DFT results

monoclinic BrCuSeTe (P21/c, No. 14) (temperature: 600, bands: hse06, carriers: holes, doping: 19) was studied in AMSET without the carriers' screening of phonons (r2SCAN's bands fitted to HSE06's, with spin-orbit coupling), where its μp at 600 K from AMSET equals 2 cm²/(V s), its μh (AMSET, 600 K, second-best axis) equals 1 cm²/(V s), its fraction of hole scattering due to polar phonons in the pure crystal at 600 K equals 92 %, its inverse hole lifetime due to polar phonons in the impurity-free crystal at 600 K equals 290.2 per ps, its AMSET-calculated mobility at 600 K for a hole concentration of 10¹⁹ cm⁻³ equals 2 cm²/(V s) and its hole conductivity σp from AMSET (10¹⁹ holes/cm³, 600 K) equals 3 S/cm.